DFT results

With HSE06 ΔSCF on r2SCAN geometries, we obtain for an O atom (neighbours Ga at 1.84 Å (which has 5 O), In at 2.09 Å (5 O), In at 2.13 Å (6 O); 2.51 Å from the defect) at interstitial H (charge -1; as H on metal; nearest metals Ga at 1.8 Å, In at 2.0 Å, Ga at 2.9 Å, In at 2.9 Å and In at 3.0 Å) in amorphous-phase InGaZnO4 (remark: not checked against measurements; a learned potential made the glass; usually not the lowest form at this charge; without the cell's charged background, about 0.2 eV higher per unit of positive charge) an O 1s core-level binding energy shift relative to the O average in the defect-free film of -0.55 eV.